## Ti3S [Cmcm], compare: mixture
LDA against the same mixture relaxed again results
energy above the competing phase assemblage in the local-density approximation: -17 meV per atom

## titanium diphosphide [#62], compare: mixture
LDA against the same mixture relaxed again results
energy above the competing phase assemblage in the local-density approximation: -115 meV per atom

## NiAs-type IrSb, compare: mixture
LDA against the same mixture relaxed again results
energy above the competing phase assemblage in the local-density approximation: 112 meV per atom

## Y4Al2O9 [P21/c], compare: mixture
LDA against the same mixture relaxed again results
energy above the competing phase assemblage in the local-density approximation: 60 meV per atom